fluorinated monoclinic HfO2(-111), with 18.3 F per nm², surface F atom (bonded to Hf, and to Al of the adsorbate; 0.1 Å above the adsorbate-free surface's top heavy atom; one of 2 alike) beside reacted AlMe3 (split into CH3Al (on F) and C2H6 (with no bond to the surface)), coverage 0.76 per nm² by r2SCAN+rVV10 (remark: the surface is metastable, as it has a lower form; other products may be lower) -> interatomic distance between bonded F and Hf atoms 2.16 Å, interatomic distance of the F-Al bond (substrate to adsorbate) 1.75 Å